quartz (silica) in P3₂21, Os_Si, charge +2, spin 1, about C2 symmetry, nucleus: Os with 4 O at 1.77 to 1.78 Å, part of the defect and with the most spin by HSE06 (remark: transition-metal guests' couplings missed their lab check; the ground state is unsure; much of the isotropic part may be the PAW potential's error; the PAW potential made test molecules' isotropic parts too large; the orbital term is left out, and may be large; the isotropic part lacks core polarization; in a test radical the isotropic part was over 25% off the all-electron value) => osmium-189 hyperfine tensor eigenvalue closest to zero -298 MHz, principal ¹⁸⁹Os hyperfine coupling constant (second largest in magnitude) -313 MHz, largest-magnitude principal value of A(¹⁸⁹Os) -338 MHz